Calculated properties

DFT (r2SCAN) predicts that CaLaSn₄ (Cmcm) has a Sn 5p orbital occupancy per atom of 2.7 and a Sn 5p-band center vs. E_F (occupied states) of -2.54 eV.

DFT (r2SCAN) gives full-Heusler Co₂FeGa a volume-normalised absorption cross-section of a small spherical particle in water over 400–700 nm of 13 μm²/μm³ and a volume-normalised absorption cross-section of a small spherical particle in water over 700–1350 nm of 6.1 μm²/μm³.